{"compound": "tetragonal silver indium telluride (AgInTe2)", "space_group": "I-42d", "system": "substitutional Ge on the In site (Ge_In), 25% Ge doping", "method": "r2SCAN", "computed electronic gap between occupied and empty levels [eV]": 0.000}